DFT results

* HfCoNiIn (space group F-43m): SevenNet-l3i5 (machine-learned potential) volume 15.5 Å³ per atom
* HfTi3N4 (space group Pmmm): r²SCAN volume 10.1 Å³ per atom